Computed values

1. OFF-type SiO2 at 355 K and 1 bar: PBE-D3(BJ) ΔE vs. quartz 12.7 kJ/mol per T